DFT results

Calculations on slip by 1/6[11-2] on (111) in Al (space group Fm-3m) (under 2% compressive biaxial strain in the plane) with PBEsol on r²SCAN geometries (remark: not checked against measurements) yield an unstable stacking-fault energy, relaxed only along the normal of 167 mJ/m² and a γ-surface energy at the full slip vector, atoms relaxed only perpendicular to the slip plane of 125 mJ/m².
Calculations on the surface step with line direction [11̄0] on the (110) plane of Mo (space group Im3̄m, cubic) (unreconstructed, monatomic step, from vicinal (3 3 2̄), terrace width 4.7 Å) with LDA on rescaled PBEsol geometries (remark: the same calculation in r2SCAN+rVV10 missed its lab check) yield a step formation energy E_step per unit cell along the step of 779 meV and a step formation energy β per unit length of 177.0 meV/Å.